DFT results

Within PET-OMat-S (machine-learned potential), SnPtTe4 (space group Imma) is found to have an incompressibility of 26 GPa.

Ca2GdIr (space group Cmcm) was studied in r2SCAN+SOC, where its magnetic moment per atom equals 1.85 Bohr magnetons per atom.

Within DD-RSH-CAM, GaNbF8 (space group Amm2, No. 38) (in the unit cell of InNbF8) is found to have a calculated min. direct gap of 9.121 eV and a median optical transition energy of 16.32 eV.

Within LAK, La2PdPtGe2N2 (space group P-4m2, No. 115) (uniaxial strain ∥ [110]: +1.6%) is found to have a density of electronic states g(E) within roughly 0.2 eV on either side of the Fermi level of 0.385 states/eV per atom.